DFT results

r2SCANh predicts that NaCa₂NiCl₃ [P4/mmm] has a calculated energy band gap of 1.74 eV.

r2SCANh gives ordered AgAlSe₁.₅S₀.₅ [C2] a calculated energy band gap of 2.60 eV.

PBEsol gives YSiO [R3̄m] a calculated energy band gap of 0.31 eV.

PBE0 predicts that Ga₇TcSi₈O₂₈ [P1] has a calculated energy band gap of 4.03 eV.

r2SCANh gives Pb16PdZr3Ti12O48 [Pm] a calculated energy band gap of 2.75 eV.

HSE06+D3 gives C₃AsN₃F₈ [C2/c] a calculated energy band gap of 6.27 eV.

r²SCAN gives Ni₈P₈H [P1] (without spin polarization) a calculated energy band gap of 0.00 eV.

HSE06 gives HgTa₂S₄ [P2/c] a calculated energy band gap of 0.00 eV.

HSE06+D3 gives Zn3Ga8O3N8HF [Cmc21] a calculated energy band gap of 2.48 eV.

HSE06 gives K4LiCuAs2 [C2/m] a calculated energy band gap of 1.59 eV.

HSEsol predicts that Cu2Si7O15 [P21] has a calculated energy band gap of 3.36 eV.

HSE06 gives BiP₉ [P2₁] a calculated energy band gap of 2.24 eV.